When bare Si(111), with adatoms and rest atoms (2×2) (cell area 1.53 nm²) is calculated with HSE06//r²SCAN+rVV10, the highest occupied state of the slab relative to the vacuum level is -5.21 eV and the lowest unoccupied state of the slab, referenced to the vacuum level is -4.15 eV.